Computed values

1. the aqueous equilibrium [In(NH2OH)2(H2O)4]³⁺ + NH2OH ⇌ [In(NH2OH)3(H2O)3]³⁺ + H2O, ligand, in any protonation state: hydroxylamine: LC-ωPBE-D3(BJ)/SMD//B3LYP-D4 with no outer waters (remark: the same calculation in ωB97M-V/SMD missed its lab check; the method's mean absolute error on like measurements is 8.8 log units) log K for binding at 25 °C 3.6